Computed values

Task: estimate the transition-state theory on optB88-vdW//r2SCAN+rVV10 result for pentakis(dimethylamido)tantalum adsorbed on a full inhibitor layer of (dimethylamino)trimethylsilane (bound by SiMe3(NMe2) → SiC5H14N* + ½ H2; 2.0 per nm²), less one molecule per cell, on clean W(110) (1.48 nm² cell, gas at 10 Pa) (remark: not checked against measurements; its electronic state is in doubt; with estimated vibrations).
Answer: log10 θ_mol,eq (fractional, non-reactive) at 250 °C -2.3

Q: What does transition-state theory on r2SCAN+rVV10 give for bis(ethylbenzene)molybdenum adsorbed on a full inhibitor layer of bis(dimethylamino)dimethylsilane (bound by SiMe2(NMe2)2 → SiC4H12N* + C2H6N*; 1.1 per nm²) on bare TiN(100) surface (1.78 nm² cell, gas at 10 Pa) (remark: not checked against measurements; a structure isn't fully relaxed; with estimated vibrations)?
A: The log10 θ_mol,eq (fractional, non-reactive) at 250 °C is -7.4.